First-principles data

With HSE12s, we obtain for a 2D form of monoclinic PtTaS2Se2 (Cm) (3 layers) (remark: doubtful) a workfunction of 4.76 eV.

With HSE06, we obtain for the (100) surface of CaRh2GeP (I4mm) (4.0 Å film) a workfunction of 4.13 eV.

Calculations on the (001) surface of Ni2SnAs (Pmmn) (19.5 Å film) with LDA yield a workfunction of 4.60 eV.

Calculations on the (010) facet of orthorhombic Ga2Ba3Ge2 (Immm) (5.0 Å film) with PBEsol yield a workfunction of 2.21 eV.

With r²SCAN, we obtain for the (100) facet of tetragonal Ga4YSr (I-4m2) (6.3 Å film) a workfunction of 3.65 eV.

Calculations on the (11-20) facet of rhombohedral Bi2Sb2Te3 (R-3m) (4.4 Å film) with MS-B86bl (remark: doubtful) yield a workfunction of 4.13 eV.

With PBEsol, we obtain for a film with its surfaces parallel to the (110) planes of V2Ti (about 9 Å thick, with Sc for the outermost Ti) a workfunction of 3.91 eV.

Calculations on the (10-10) facet of hexagonal AlPtCa (P-62m) (17.8 Å film) with MS1 yield a workfunction of 2.69 eV.

With r²SCAN, we obtain for the (010) surface of Zr3B4 (Immm) (8.8 Å film) a workfunction of 4.12 eV.

Calculations on the (110) facet of tetragonal ZnAg2Ca3 (P4/mmm) (5.1 Å film) with r²SCAN yield a workfunction of 2.78 eV.

Calculations on the (110) facet of monoclinic Pd7V5 (C2/m) (10.3 Å film) with r²SCAN yield a workfunction of 4.62 eV.

With r2SCAN+rVV10, we obtain for the (100) facet of orthorhombic CuPd3Fe (Cmcm) (7.8 Å film) a workfunction of 4.77 eV.